First-principles data

We ran DFT (r2SCAN) on arsenic replacing a dangling-bond silicon atom back-bonded to three oxygen atoms close to the interface of SiO$_2$ with the polar surfaces of 4H-SiC (4.6 Å into the amorphous SiO2 from interface 1, the Si face, (0001), of 4H-SiC against SiO2) (remark: one site in one model; one charge is only metastable; the same calculation in HSE06 missed its lab check) and found that its Fermi level above the 4H-SiC VBM at which charge states 0 and -1 have equal formation energy is 3.64 eV.